DFT results

Within optB88-vdW, tetragonal Cu2 La2 S5 (space group P4₂/m, no. 84) (remark: doubtful: it includes the strain energy of another functional's geometry) is found to have a formation enthalpy of -1.42 eV/atom. Within DFT-LDA, tetragonal Fe1 Pt2 Rh1 (space group I4̄m2, no. 119) is found to have a formation enthalpy of -0.09 eV/atom. Within PET-MAD-S 1.6 (machine-learned potential), UCu5 (space group F-43m) is found to have an atomic volume of 14.1 Å³ per atom. Within DFT (PBEsol), NbW2Co4 (space group I4mm) is found to have an atomic volume of 12.9 Å³ per atom. Within DFT (PBEsol), orthorhombic Co1 Ir5 (space group Amm2, no. 38) (up-up-down-down spin configuration) (remark: doubtful) is found to have an E − E(parallel-spin start) of 5.885 meV per Co atom. orthorhombic Mn1 O8 Pb1 Sb2 (space group Cmmm, no. 65) (lattice parameters set to MnSnSb₂O₈ values) was studied in DFT (PBEsol) (remark: doubtful), where its shear modulus (VRH average) equals 61.23 GPa, its polycrystalline Young's modulus (Hill) equals 163.9 GPa, its ν_VRH equals 0.339, its longitudinal sound velocity vl (polycrystalline) equals 5.841 km s⁻¹, its vt (polycrystal) equals 2.884 km s⁻¹ and its Debye characteristic temperature from elastic data equals 422.1 K. Within DFT (PBEsol), CrNi3Te4 (space group R3m) (spins 120° spiral) is found to have an average DOS within approximately ±0.4 eV of the Fermi level of 0.826 states/eV per atom and a maximum local spin moment of 0.536 Bohr magnetons. Within DFT (PBEsol), orthorhombic Se1 Ti3 (space group Cmcm, no. 63) is found to have an atomic volume of 15.8 Å³ per atom. orthorhombic Ge1 Ni3 Pd1 Ru2 Si2 (space group Ama2, no. 40) was studied in r2SCAN meta-GGA, where its cell parameter a equals 7.440 Å, its b-axis lattice constant equals 10.11 Å, its c equals 5.921 Å, its density ρ equals 9.153 g/cm3, its avg. NN distance rNN equals 2.334 Å and its shortest Pd–X distance (X in the first shell) equals 2.529 Å. trigonal Hf2 S1 Se3 (space group P3m1, no. 156) (-1% biaxial strain parallel to (0001)) was studied in r2SCAN+D3(BJ), where its cell parameter a equals 3.676 Å, its c equals 12.29 Å, its density ρ equals 7.227 g/cm3, its avg. NN distance rNN equals 2.612 Å, its shortest S–X distance (X in the first shell) equals 2.534 Å and its longest S bond length in the first coordination shell equals 2.534 Å. tetragonal Pb1 S2 Zn1 (space group P4/mmm, no. 123) (lattice parameters set to PbZnSe₂ values) was studied in HSE06 hybrid DFT, where its average DOS within approximately ±0.2 eV of the Fermi level equals 0.124 states/eV per atom. tetragonal Au3 In1 Ni1 (space group I4mm, no. 107) (P = 5 GPa) was studied in DFT-LDA, where its average DOS within approximately ±0.2 eV of the Fermi level equals 0.535 states/eV per atom. Fe5Pt4Ni (space group P4/mmm) was studied in DFT (PBEsol), where its magnetization M equals 1.61 μ_B/atom. orthorhombic Ca3 N3 Nb1 (space group Cmcm, no. 63) was studied in DFT (PBEsol) (remark: without LO-TO splitting), where its highest optical phonon frequency at Γ equals 770 cm⁻¹. Within DFT (PBEsol), trigonal As2 La1 Li3 (space group P3̄m1, no. 164) is found to have a calculated band gap Eg of 0.41 eV. Within r2SCAN+rVV10+SOC, BaAgCuAs2 (space group P4/nmm) is found to have an average DOS within approximately ±0.2 eV of the Fermi level of 0.420 states/eV per atom. V2PdAg (space group P4/mmm) was studied in PBEsol+DMFT, where its largest persistent d-electron local moment in the paramagnet equals 0.856 Bohr magnetons, its maximum short-time (τ = 0) d-shell moment equals 2.188 Bohr magnetons and its mass enhancement m*/m equals 1.782. tetragonal Au1 Cs4 O2 Rb1 Se1 (space group P4/mmm, no. 123) was studied in HSE06 hybrid DFT, where its atomic volume equals 36.9 Å³ per atom. orthorhombic As3 I2 Na1 O4 (space group Amm2, no. 38) (P = 4 GPa) was studied in r2SCAN meta-GGA, where its reciprocal of the direction-averaged inverse hole effective mass equals 0.538 m_e. Within DFT-LDA, tetragonal Co1 Pd1 Zn6 (space group P4/mmm, no. 123) (P = 15 GPa) is found to have an average DOS within approximately ±0.2 eV of the Fermi level of 0.466 states/eV per atom. Within revTPSS, tetragonal C5 Ta1 Zr4 (space group I4/m, no. 87) is found to have an average DOS within approximately ±0.2 eV of the Fermi level of 0.203 states/eV per atom. Pb5Hf3Ti2O15 (space group R3m) (at 15 GPa) was studied in DFT (PBEsol), where its atomic volume equals 12.3 Å³ per atom. Within B3PW91, orthorhombic Ge1 O8 Sn3 (space group Immm, no. 71) (-2.4% biaxial strain parallel to (001)) is found to have a calculated smallest direct gap of 3.719 eV and a median optical transition energy of 12.32 eV. LaMoN3 (space group P21/m) (+2% biaxial strain in the (001) plane, other dimensions held) was studied in GAM, where its me* equals 1.42 m_e. Within PET-OMat-S (machine-learned potential), orthorhombic Al3 Cu1 Pt1 (space group Imm2, no. 44) is found to have a formation enthalpy of -0.45 eV/atom. hexagonal ZrSi₂ (zirconium disilicide) (space group P6₄22, no. 181) (lattice parameters set to TaSi₂ values) was studied in DFT (PBEsol), where its incompressibility equals 228 GPa. orthorhombic C1 Pb1 Si1 Sn1 (space group Pmm2, no. 25) was studied in DFT (PBEsol), where its atomic volume equals 21.1 Å³ per atom. Within HSEsol, triclinic Ba8 Ge1 P8 Sn3 (space group P1, no. 1) (-2.4% equibiaxial strain in (001), other strain components zero) is found to have a calculated band gap Eg of 0.74 eV. MgB2S4 (space group I4/m) was studied in LMBJ, where its reciprocal of the direction-averaged inverse hole effective mass equals 0.784 m_e. Within PBEsol+DMFT, Ta2W4Mo (space group R-3m) (-1.2% uniaxial strain along [0001]) is found to have a largest persistent d-electron local moment in the paramagnet of 0.000 Bohr magnetons, a maximum short-time (τ = 0) d-shell moment of 1.709 Bohr magnetons and a mass enhancement m*/m of 1.011. Within DFT (PBEsol), tetragonal Fe1 La1 N1 Sn1 (space group P4/nmm, no. 129) (spin-restricted) is found to have an atomic volume of 17.7 Å³ per atom. Cu2SiSe3 (space group P21/c) was studied in HSEsol, where its calculated band gap Eg equals 1.86 eV.